First-principles data

Compound & Case & Functional & Remark & Result \\
\hline
hydroxylated β-Ga2O3(010), with 5.8 terminal OH and 5.8 bridging OH per nm² & surface Ga atom (bonded to 5 O, and to O of the adsorbate; 1.8 Å below the adsorbate-free surface's top heavy atom) beside the adsorbed product of the step O-GaEt2* + N2O → O-GaEt(OEt)* + N2 (earlier: GaEt3 binds at O-H and loses Et as C2H6), coverage 0.73 per nm² & r2SCAN+rVV10 & the product may have lower forms & distance from Ga to its nearest bonded O neighbour 1.89 Å; maximum bond distance r$_{max}$(Ga–O) 2.08 Å; Ga–O(ads) bond length 2.14 Å \\
amorphous InGaZnO$_4$ with 6.9 OH groups/nm² & surface Ga atom (bonded to 3 O, and to N of the adsorbate; 1.5 Å below the adsorbate-free surface's top heavy atom) beside the adsorbed product of the step O-SnMe(NMe2)2* + H2O → O-SnMe(NMe2)(OH)* + HNMe2 (earlier: SnMe(NMe2)3 binds at O-H and loses NMe2 as HNMe2), coverage = 0.86/nm2 & r2SCAN+rVV10 & one small patch, and a learned potential made the glass; the surface is metastable, as it has a lower form; the product may have lower forms & distance from Ga to its nearest bonded O neighbour 1.82 Å; maximum bond distance r$_{max}$(Ga–O) 1.90 Å; Ga–N(ads) bond length 2.00 Å \\